According to DFT (LDA), Ca$_2$LaPt$_2$PdGe$_3$ (Amm2) (using the Ca$_2$LaPt$_2$PdSn$_3$ cell parameters) has a density of states within about 0.2 eV of the Fermi level of 0.554 states/eV per atom.
At the DFT (r2SCAN) level, Ag$_4$AuIn$_3$ (P2/m) shows a density of states within about 0.2 eV of the Fermi level of 0.267 states/eV per atom.
At the OFR2 level, Ti$_2$CoPtSi$_2$ (R3m) shows a density of states within about 0.2 eV of the Fermi level of 0.609 states/eV per atom.
According to optB86b-vdW, AsSb2Se4 (R-3m) has a density of states within about 0.2 eV of the Fermi level of 0.412 states/eV per atom.
According to hybrid DFT (HSE06), Nb$_4$W$_2$CoCu (R$\bar{3}$m) has a density of states within about 0.2 eV of the Fermi level of 0.503 states/eV per atom, a spin polarisation near the Fermi level of 19.01 % and a largest spin moment on one atom of 1.929 μB.
At the DFT (LDA) level, KGaOTe (Pmm2) shows a density of states within about 0.2 eV of the Fermi level of 0.191 states/eV per atom and a mean Fermi velocity of 9.431 10⁵ m/s.
At the DFT (r2SCAN) level, Fe4Cu3Pt2 (Imm2) (on the lattice of Fe4Pd3Pt2) shows a density of states within about 0.2 eV of the Fermi level of 0.661 states/eV per atom, a spin polarisation near the Fermi level of -61.14 % and a largest spin moment on one atom of 3.269 μB.
According to DFT (LDA), Hf$_3$Mn$_2$Ag (P4/mmm) (pressure: 5 GPa) has a density of states within about 0.2 eV of the Fermi level of 0.753 states/eV per atom.
At the DFT (r2SCAN) level, Tl2CrF6 (P-3m1) (remark: doubtful: the run may have ended in a false, metastable or unconverged electronic or spin state) shows a density of states within about 0.2 eV of the Fermi level of 0.519 states/eV per atom, an elastic constant C11 of 33.83 GPa, an elastic constant C12 of 56.78 GPa, an elastic constant C13 of 24.81 GPa, an elastic constant C33 of 43.97 GPa and an elastic constant C44 of 0.69 GPa.
According to DFT (PBEsol), RhRu6Pt (P-6m2) has a density of states within about 0.2 eV of the Fermi level of 0.975 states/eV per atom, a shear modulus (Hill average) of 174.2 GPa, a Young's modulus (Hill average) of 445.6 GPa, an elastic constant C11 of 590.6 GPa, an elastic constant C12 of 204.3 GPa and an elastic constant C13 of 194.4 GPa.
At the DFT (r2SCAN) level, ScHfBi (I4/mmm) shows a density of states within about 0.2 eV of the Fermi level of 0.898 states/eV per atom.
According to hybrid DFT (HSE06), Nb (Im$\bar{3}$m) has a density of states within about 0.2 eV of the Fermi level of 1.255 states/eV per atom and a mean Fermi velocity of 6.682 10⁵ m/s.
According to DFT (PBEsol), Co2Pd3Fe (Pmm2) has a density of states within about 0.2 eV of the Fermi level of 1.000 states/eV per atom, a spin polarisation near the Fermi level of -73.12 % and a largest spin moment on one atom of 3.034 μB.
According to hybrid DFT (HSE06), Pt$_3$Se$_4$ (C2/m) has a density of states within about 0.2 eV of the Fermi level of 0.283 states/eV per atom.
At the MVS level, AlAuF$_6$ (R$\bar{3}$) (remark: doubtful: a missing or small moment may come from starting with too little spin, or none) shows a density of states within about 0.2 eV of the Fermi level of 1.293 states/eV per atom.
At the DFT (PBEsol) level, Cu$_4$Al (R$\bar{3}$m) (+3.6% shear deformation between [0001] and [11$\bar{2}$0]) shows a density of states within about 0.2 eV of the Fermi level of 0.324 states/eV per atom, an energy relative to the unstrained cell of 2.563 meV/atom and a shear stress of 1.886 GPa.